Computed values

Within harmonic transition-state theory on optB88-vdW//rev-vdW-DF2, the reaction Ir(MeCp)(cod)* → Ir(MeCp)* + cod* on Ir(111) precovered with 5.6 NH per nm² (1.61 nm² cell, cod: 1,5-cyclooctadiene) (remark: the same calculation in rev-vdW-DF2 missed its lab check on clean surfaces' barriers; the layer has a lower arrangement that the search missed; the search may have missed a lower arrangement of the layer; the path may rise further; only an estimate, as no saddle converged; may be too fast, as any rise to the separated fragments isn't counted) is found to have a base-10 logarithm of the forward reaction rate constant in s⁻¹ at 200 °C of -9.2, a base-10 logarithm of the forward reaction rate constant in s⁻¹ at 300 °C of -5.2, a base-10 logarithm of the forward reaction rate constant in s⁻¹ at 400 °C of -2.3 and a log10 of the unblocked reaction probability per gas-surface encounter at 300 °C (no blocking by the layer) of -12.4.
Within harmonic transition-state theory on optB88-vdW//rev-vdW-DF2, the dissociation of adsorbed HCOOH into adsorbed HCO and adsorbed OH on Ru(0001) bearing 2.5 acetylacetonate ligands per nm² (1.59 nm² cell, acac: acetylacetonate) (remark: the same calculation in rev-vdW-DF2 missed its lab check on clean surfaces' barriers) is found to have a base-10 logarithm of the forward reaction rate constant in s⁻¹ at 200 °C of 12.8, a base-10 logarithm of the forward reaction rate constant in s⁻¹ at 300 °C of 12.9 and a base-10 logarithm of the forward reaction rate constant in s⁻¹ at 400 °C of 13.0.
Within harmonic transition-state theory on rev-vdW-DF2, the dissociation step *RuH(PF3) → *RuH + *PF3 on the (110) facet of RuAl terminated by both Al and Ru (remark: this method missed its lab check on barriers; a ligand is bound by another atom than usual; the saddle has no imaginary mode on a rigid slab) is found to have a base-10 logarithm of the forward reaction rate constant in s⁻¹ at 200 °C of 11.6, a base-10 logarithm of the forward reaction rate constant in s⁻¹ at 300 °C of 11.8 and a base-10 logarithm of the forward reaction rate constant in s⁻¹ at 400 °C of 11.9.
the reaction CH2OH* → CHOH* + H* on Mo/Si-terminated tetragonal MoSi2(110) was studied in harmonic transition-state theory on rev-vdW-DF2 (remark: this method missed its lab check on barriers), where its base-10 logarithm of the forward reaction rate constant in s⁻¹ at 200 °C equals 7.4, its base-10 logarithm of the forward reaction rate constant in s⁻¹ at 300 °C equals 8.5, its base-10 logarithm of the forward reaction rate constant in s⁻¹ at 400 °C equals 9.3 and its log10 k_b (s⁻¹ per site, unit coverages) at 300 °C equals 8.6.